Computed values

[DFT-PBEsol] B3 aluminum antimonide, gallium-for-aluminum substitution, charge state q = 0: nearest-neighbor Ga–Sb distance (4 Sb atoms) = 2.65 Å, Ga–Sb bond-stretching force constant (4 nearest Sb neighbours) = 4.8 eV/Å²